Computed values

VTiLiO4 [Imma, No. 74] / r2SCAN+U / formation energy from the elements -2.84 eV per atom
SmTiGe [I4/mmm] / DFT-r2SCAN / formation energy from the elements -0.79 eV per atom